PbMn2GeO6 [P4mm]
functional: LAK
remark: doubtful
density of states N(E) averaged over approximately EF ± 0.2 eV: 0.069 states/eV per atom
spin polarisation of the electronic states near the Fermi level: 81.37 %

HfTi3O8 [P2/m]
functional: GFN1-xTB (tight binding)
computed band-gap energy: 1.49 eV

CaMgF4 [Cmmm], +3.6% [100] uniaxial strain
functional: GW (G0W0@PBE)
computed Eg (direct): 10.46 eV

Ta2HfNbCo6Al2 [P3m1]
functional: MACE-MPA-0 (machine-learned potential)
mean atomic volume: 13.5 Å3/atom